r2SCAN run on Sr3CuZn3 (C2/m) finished: K0 = 31 GPa
r2SCAN run on CaNb3O6 (Immm), (110) surface finished: non-dissociative H2 adsorption energy with the r2SCAN functional = -0.15 eV